| Formula | Space group | Theory | Remark | Ratio of bulk to shear moduli (K/G) | Longitudinal wave velocity [km s⁻¹] | Transverse elastic wave velocity v_t [km s⁻¹] | Average speed of sound [km s⁻¹] | Debye temperature (Θ_D) [K] | Minimum lattice thermal conductivity [W m-1 K-1] | measured |
|---|---|---|---|---|---|---|---|---|---|---|
| ZrFe₂SiP | I4mm, tetragonal | r2SCAN meta-GGA | metallic, and in good metals electrons carry most of the heat | 1.21 | 6.74 | 4.23 | 4.66 | 588 | 1.5 | - |
| Mn₂FeGaN | C2/m, monoclinic | r2SCAN meta-GGA | metallic, and in good metals electrons carry most of the heat | 1.62 | 5.81 | 3.38 | 3.75 | 488 | 1.3 | - |
| ScZnIn | P6₃mc, hexagonal | r2SCAN meta-GGA | metallic, and in good metals electrons carry most of the heat | 1.38 | 4.95 | 3.00 | 3.32 | 364 | 0.83 | - |
| antifluorite diberyllium boride | - | r2SCAN meta-GGA | metallic, and in good metals electrons carry most of the heat | 1.22 | 12.4 | 7.77 | 8.56 | 1277 | 3.9 | longitudinal speed of sound 12 km/s (ceramic, ultrasonic velocity), transverse speed of sound 8 km/s (ceramic, contains BeO and BeB2 impurities, some porosity) |
| C₂H₆O₂S | Cmcm, orthorhombic | r²SCAN+rVV10 | - | 1.52 | 4.08 | 2.41 | 2.68 | 384 | 1.2 | - |
| BaSr₂Ga₂Al₃ | P6₃/mmc, hexagonal | r2SCAN meta-GGA | metallic, and in good metals electrons carry most of the heat | 1.38 | 4.52 | 2.74 | 3.03 | 304 | 0.63 | - |
| Mg₆Rh₅Zn | Immm, orthorhombic | r2SCAN meta-GGA | metallic, and in good metals electrons carry most of the heat | 2.06 | 5.33 | 2.89 | 3.23 | 390 | 1.0 | - |
| ZnTe (zinc telluride) | P6₃mc, hexagonal | r²SCAN+rVV10 | - | 2.09 | 3.88 | 2.10 | 2.34 | 229 | 0.49 | ZnTe (F-43m): longitudinal speed of sound 3.8 km/s (298 K), Debye temperature 223 K |
| Ca₂Sc₄P₃O₂ | I4/mmm, tetragonal | r2SCAN meta-GGA | metallic, and in good metals electrons carry most of the heat | 1.71 | 7.33 | 4.20 | 4.67 | 532 | 1.3 | - |
| Sc₅HfAl₂ | Pbam, orthorhombic | r2SCAN meta-GGA | metallic, and in good metals electrons carry most of the heat | 1.40 | 5.57 | 3.37 | 3.72 | 398 | 0.88 | - |
| MnSnO₄ | I4₁md, tetragonal | r²SCAN+U | - | 2.14 | 7.59 | 4.07 | 4.55 | 614 | 1.8 | - |
| C12H14N2O3S | P-1 | r²SCAN+rVV10 | - | 2.41 | 3.71 | 1.92 | 2.14 | 305 | 0.96 | - |
| SrCuAs | P-6m2 | r2SCAN meta-GGA | metallic, and in good metals electrons carry most of the heat | 1.49 | 4.66 | 2.77 | 3.07 | 324 | 0.71 | - |
| Rh2Pt3Cu | P4/mmm | r2SCAN meta-GGA | metallic, and in good metals electrons carry most of the heat | 2.46 | 4.76 | 2.44 | 2.74 | 336 | 0.91 | - |
| WPt6Zn | P4/mmm | r2SCAN meta-GGA | metallic, and in good metals electrons carry most of the heat | 2.62 | 4.47 | 2.25 | 2.52 | 304 | 0.82 | - |
| Cu2AsSe2S | Cmc21 | r2SCAN meta-GGA | metallic, and in good metals electrons carry most of the heat | 3.77 | 3.77 | 1.67 | 1.88 | 200 | 0.50 | - |
| TaNb2W8 | C2/m | r2SCAN meta-GGA | metallic, and in good metals electrons carry most of the heat | 2.25 | 5.13 | 2.71 | 3.03 | 356 | 0.91 | - |
| C₃₆H₃₀N₄ | P1̄, triclinic | r²SCAN+rVV10 | - | 1.88 | 3.72 | 2.08 | 2.31 | 325 | 0.98 | - |
| C₁₄H₁₈Ag₂I₄N₂ | P1̄, triclinic | r²SCAN+rVV10 | - | 3.28 | 2.52 | 1.17 | 1.32 | 167 | 0.49 | - |
| CdZn₃S₄ | P4̄3m, cubic | r2SCAN meta-GGA | - | 2.53 | 5.08 | 2.59 | 2.90 | 313 | 0.75 | - |
| MnPd₄Ag₃ | I4/mmm, tetragonal | r2SCAN meta-GGA | metallic, and in good metals electrons carry most of the heat | 3.41 | 4.25 | 1.95 | 2.20 | 261 | 0.72 | - |
| Sr₄Zn₃In | Pmm2, orthorhombic | r2SCAN meta-GGA | metallic, and in good metals electrons carry most of the heat | 2.45 | 3.13 | 1.61 | 1.80 | 168 | 0.35 | - |
| CoMnCrO4 | P4122 | r²SCAN+U | - | 2.60 | 7.33 | 3.70 | 4.15 | 562 | 1.7 | - |
| CuAuS | Cmcm | r2SCAN meta-GGA | - | 6.04 | 3.26 | 1.20 | 1.36 | 148 | 0.42 | - |